Simulation summary

crystal & symmetry & system & functional & remark & energy relative to the R3 order with 100% unlike pairs [meV/atom] \\
\hline
ScTi2VO6 & R3 & R3 order with 62% unlike pairs & PET-OMat-S (machine-learned potential) & - & -1.831 \\
LiNaO$_{6}$Ta$_{2}$ & R3 & R3 ordered phase, 50% dissimilar pairs & HISS & doubtful: it includes the strain energy of another functional's geometry & 167.5 \\
Al$_{2}$O$_{6}$SnZn & R3 & R3 ordered phase, 23% dissimilar pairs & HSE06 & - & 36.27 \\
Bi$_{2}$NaO$_{6}$Ta & R3 & R3 ordered phase, 29% dissimilar pairs & MACE-MPA-0 (machine-learned potential) & - & 28.41 \\
AgIMg$_{2}$O$_{6}$ & R3 & R3 ordered phase, 25% dissimilar pairs & RPA@r²SCAN & - & 38.81 \\
KYIn2Cl6 & R3 & R3 order with 70% unlike pairs & r²SCAN & doubtful: a label or description may not fit the structure that was computed & 4.253 \\
Co$_{2}$O$_{6}$PdRh & R3 & R3 ordered phase, 25% dissimilar pairs & PBEsol & doubtful & -4.689 \\
F$_{6}$HgMgNa$_{2}$ & R3 & R3 ordered phase, 77% dissimilar pairs & HSE06 & - & -0.557 \\